Simulation summary

When the (10-14) surface of bismuth gallium oxide (BiGaO3) [R3c] is calculated with DFT (r2SCAN), the surface energy is 0.99 J/m².

When an ordered Mg0.2Cd0.8Te(101) slab [I-4m2] is calculated with DFT (r2SCAN), the surface energy is 0.35 J/m².

We ran DFT (r2SCAN) on a Ge2ON2(010) slab [Cmc2_1] and found that its surface energy is 1.71 J/m².

We ran DFT (r2SCAN) on the (111) surface of SnW2O8 [P2/c] and found that its surface energy is 0.58 J/m².

When the (211) surface of A15 Mo3Ga [Pm-3n] is calculated with DFT (r2SCAN), the surface energy is 2.89 J/m².

When a Bi7FeAl8(BO3)16(010) slab [C2] is calculated with DFT (r2SCAN) (remark: may be polar), the surface energy is 0.93 J/m².

When the (010) surface of LiAsSe2 [Cc] is calculated with DFT (r2SCAN), the surface energy is 0.19 J/m².

When an intermetallic Zr2Ni2In(221) slab [P4/mbm] (without spin polarization) is calculated with DFT (r2SCAN), the surface energy is 1.89 J/m².

When an intermetallic MgCu4In(111) slab [F-43m] is calculated with DFT (r2SCAN), the surface energy is 1.37 J/m².

We ran DFT (r2SCAN) on the (001) surface of lanthanum yttrium germanide (LaY2Ge4) [Immm] and found that its surface energy is 0.86 J/m².

When the (110) surface of TaNb4W4 [I4/mmm] is calculated with DFT (r2SCAN), the surface energy is 2.67 J/m².

When the (121) surface of praseodymium copper silicide (Pr3Cu4Si4) [Immm] is calculated with DFT (r2SCAN), the surface energy is 1.22 J/m².

When the (0001) surface of scandium indium telluride (ScInTe2) [R-3m] is calculated with DFT (r2SCAN), the surface energy is 0.14 J/m².

We ran r²SCAN+rVV10 on a NbSeS(0001) slab [P-3m1] (alternate slab termination) and found that its surface energy is 0.21 J/m².

When the (10-12) surface of Y5Ge3N [P63/mcm] is calculated with r²SCAN+rVV10, the surface energy is 1.46 J/m².

When the (111) surface of LiPd6Ge [Fm-3m] is calculated with DFT (r2SCAN), the surface energy is 1.23 J/m².